Calculations on the reaction Ni(tmeda)Cl2* → NiCl2* + tmeda* on Al-terminated Ni2Al3(10-11) (tmeda: tetramethylethylenediamine) with harmonic transition-state theory on rev-vdW-DF2 (remark: this method missed its lab check on barriers; it probably has a faster way to split; no saddle, and the path may rise further) yield a log10 of the forward rate constant in s⁻¹ (200 °C) of 9.1, a log10 of the forward rate constant in s⁻¹ (300 °C) of 9.8, a log10 of the forward rate constant in s⁻¹ (400 °C) of 10.2, a log10 of the backward rate constant in s⁻¹ (300 °C, per site at unit coverages) of 8.0 and a log10 of the reaction probability per collision from the gas (300 °C) of 0.0.
Calculations on the Ge_{Mg} defect in rocksalt magnesium oxide (charge +1, spin 1/2, about Oh symmetry, nucleus: Mg with 6 O at 2.07 to 2.15 Å, 4.24 Å from the atom with the most spin, mean of 6 alike) with r2SCAN on HSE06 geometries (remark: this charge is never the stable one) yield a quadrupole coupling eQVzz/h of ²⁵Mg of 2.06 MHz and a net spin on the atom (in its Voronoi cell) of 0.009 electrons.
With r2SCAN+rVV10//rev-vdW-DF2, we obtain for the reaction Ru(CH2CHCHCH2)(PhEt)* + O* → Ru(CH2CHCHCH)(PhEt)* + OH* on Ru(0001) precovered with 5.0 O per nm² (1.59 nm² cell, PhEt: ethylbenzene) (remark: the same calculation in rev-vdW-DF2 missed its lab check on clean surfaces' barriers; the clean surface's cell may differ in width) an energy of the transition state less that on the clean surface, both relative to the gas of 1.36 eV.
With ωB97M-V//ωB97X-D3(BJ), we obtain for the homogeneous gas-phase protolytic reaction between B(CH3)2(OCH3) and CH3OH producing B(CH3)(OCH3)2 and CH4 (remark: this method missed its lab check on activation energies) an activation enthalpy at 298 K (from separated reactants, singlet path) of 114.6 kJ/mol.
Calculations on the H_{i}-Ta_{Hf} complex in o-hafnia in Pca21, orthorhombic (most favourable atomic arrangement for each defect charge) with r²SCAN (remark: the supercell may bias an open shell's anisotropy; not checked against measurements) yield a slope of the formation energy with tensile biaxial strain in the (001) plane (charge -1, Fermi level at the valence band top) of 47 meV/% and a slope of the formation energy with tensile strain under uniaxial stress along [100] (charge -1, Fermi level at the valence band top) of 38 meV/%.
With r²SCAN, we obtain for Sc/P co-doped orthorhombic Pbcn HfO2 with 9.38% Sc and 9.38% P on the cation sites (0 GPa, Hf26Sc3P3O64 quasirandom supercell, single configuration) (remark: not checked against measurements) an energy relative to the polar Pca21 phase of 49.2 meV per formula unit.
With r2SCAN with half a core hole, we obtain for an O atom (neighbours Ga at 1.89 Å (which has 4 O), Ga at 1.98 Å (4 O), Ga at 1.98 Å (4 O), In at 2.57 Å (5 O); 2.51 Å from the defect) at an O vacancy (charge +2; the missing O was bonded to 2 In and 1 Ga; nearest metals Ga at 2.2 Å, In at 2.5 Å, In at 2.6 Å, Ga at 3.1 Å and In at 3.4 Å) in amorphous mixed oxide of indium, gallium and zinc in the atomic proportions 1:4:1 (broadened by 1 eV, energy scale aligned to the experimental peak of ZnO) (remark: such values missed their lab check; a learned potential made the glass) an onset of the O K-edge absorption (where the cross-section reaches 0.25 Mb) of 532.77 eV, a centroid of the O K-edge absorption (over 528 to 548 eV) of 538.74 eV, a peak energy of the O K-edge absorption (1st of 2 peaks) of 536.0 eV and a peak energy of the O K-edge absorption (2nd of 2 peaks) of 538.3 eV.
Calculations on one impact of a neutral 50 eV Ar atom on (2×1)-reconstructed silicon (100) surface with one bromine atom bonded to each dimer atom (straight down the normal, aimed 0.93 Å off the Br atom sitting 2.1 Å above the top and 0.70 Å off the Si atom at the top, slab at 0 K) with r2SCAN+rVV10 on r2SCAN geometries (remark: not checked against measurements; one trajectory, not a mean) yield a lasting energy change (of the relaxed slab and whatever left it, at rest, over the untouched slab and the free projectile) of 6.41 eV.